Compound  Symmetry  Theory  Net moment [μB per atom]
ordered PtTe₀.₂₅Se₀.₇₅  P3m1, trigonal  vdW-DF3-opt2  0.00